Simulation summary

formula & system & theory & remark & Hf 4f7/2 core ionization energy (relative to the vacuum level of the surface with no adsorbate, calibrated using one experimental peak) [eV] \\
\hline
(-111)-oriented monoclinic HfO2 with a hydroxylated surface holding 2.3 terminal OH, 2.3 bridged OH and 2.3 H2O per square nanometre & surface Hf atom (bonded to 6 O, and to O of the adsorbate; 1.9 Å below the adsorbate-free surface's top heavy atom) beside reacted acetic acid (split into C2H3O2 (on Hf) and H (on O)), adsorbed at an areal density of 0.76/nm² & PBEsol ΔSCF on r²SCAN+rVV10 geometries & its lab check passed, but had no case like this; its calibration, in a metal, may not carry over; other products may be lower; less sure for a transition metal in a compound & 20.67 \\